## Co4Sb2O7 (P3m1, trigonal), element: Co
PBEsol+U+V (U and V by linear response) results
largest magnetic moment on any atom calculated with PBEsol+U+V: 2.54 μ_B

## Rb2FeO3 (Cmcm, orthorhombic), element: Fe
PBEsol+U+V (U and V by linear response) results
largest magnetic moment on any atom calculated with PBEsol+U+V: 3.10 μ_B

## RbCoCl3 (rubidium cobalt trichloride) (Pm-3m, cubic), element: Co
PBEsol+U+V (U and V by linear response) results
largest magnetic moment on any atom calculated with PBEsol+U+V: 2.68 μ_B

## Ca4FeO5 (Cm, monoclinic), element: Fe
PBEsol+U+V (U and V by linear response) results
largest magnetic moment on any atom calculated with PBEsol+U+V: 3.51 μ_B

## Fe(BF4)F (P4/n, tetragonal)
PBEsol+U+V (U and V by linear response) results
largest magnetic moment on any atom calculated with PBEsol+U+V: 3.36 μ_B

## NiTiO2F2 (I4_1md, tetragonal), element: Ni
PBEsol+U+V (U and V by linear response) results
largest magnetic moment on any atom calculated with PBEsol+U+V: 1.72 μ_B

## α-iron(III) fluoride
PBEsol+U+V (U and V by linear response) results
largest magnetic moment on any atom calculated with PBEsol+U+V: 3.98 μ_B

## CuMn2F6 (C2/m), element: Cu
PBEsol+U+V (U and V by linear response) results
largest magnetic moment on any atom calculated with PBEsol+U+V: 4.18 μ_B

## La2CuFeO6 (P2_1/c, monoclinic), element: Cu
PBEsol+U+V (U and V by linear response) results
largest magnetic moment on any atom calculated with PBEsol+U+V: 3.78 μ_B

## BeMnF4 (I4_1/amd, tetragonal), element: Mn
PBEsol+U+V (U and V by linear response) results
largest magnetic moment on any atom calculated with PBEsol+U+V: 4.30 μ_B

## LaCoO3 (lanthanum cobaltite) (R-3c, rhombohedral), element: Co
PBEsol+U+V (U and V by linear response) results
largest magnetic moment on any atom calculated with PBEsol+U+V: 0.12 μ_B

## LiMnSbO4 (P4/nmm, tetragonal), element: Mn
PBEsol+U+V (U and V by linear response) results
largest magnetic moment on any atom calculated with PBEsol+U+V: 4.12 μ_B

## LiFeP2O7 (lithium iron(III) pyrophosphate) (C2, monoclinic)
PBEsol+U+V (U and V by linear response) results
largest magnetic moment on any atom calculated with PBEsol+U+V: 3.97 μ_B

## FeSbO4 (iron antimonate) (I4_1md, tetragonal), element: Fe
PBEsol+U+V (U and V by linear response) results
largest magnetic moment on any atom calculated with PBEsol+U+V: 3.92 μ_B

## KMnCl3 (potassium manganese chloride) (Pnma, orthorhombic), element: Mn
PBEsol+U+V (U and V by linear response) results
largest magnetic moment on any atom calculated with PBEsol+U+V: 4.43 μ_B

## Fe9O10 (P-1, triclinic), element: Fe
PBEsol+U+V (U and V by linear response) results
largest magnetic moment on any atom calculated with PBEsol+U+V: 3.87 μ_B

## LiNi2FeO4 (P4/mmm, tetragonal), element: Fe
PBEsol+U+V (U and V by linear response) results
largest magnetic moment on any atom calculated with PBEsol+U+V: 3.91 μ_B

## BaMn3O4 (Pmn21), element: Mn
PBEsol+U+V (U and V by linear response) results
largest magnetic moment on any atom calculated with PBEsol+U+V: 4.02 μ_B

## LiCuFeF6 (P2, monoclinic), element: Cu
PBEsol+U+V (U and V by linear response) results
largest magnetic moment on any atom calculated with PBEsol+U+V: 3.94 μ_B

## SrFe(SO4)2 (C2/m)
PBEsol+U+V (U and V by linear response) results
largest magnetic moment on any atom calculated with PBEsol+U+V: 3.44 μ_B

## O3-type sodium chromite
PBEsol+U+V (U and V by linear response) results
largest magnetic moment on any atom calculated with PBEsol+U+V: 2.51 μ_B

## Co3MnO4 (Pmn2_1, orthorhombic), element: Co
PBEsol+U+V (U and V by linear response) results
largest magnetic moment on any atom calculated with PBEsol+U+V: 4.01 μ_B

## TlFe3O6 (P312, trigonal), element: Fe
PBEsol+U+V (U and V by linear response) results
largest magnetic moment on any atom calculated with PBEsol+U+V: 3.89 μ_B

## FeBrCl (P2/m, monoclinic), element: Fe
PBEsol+U+V (U and V by linear response) results
largest magnetic moment on any atom calculated with PBEsol+U+V: 3.62 μ_B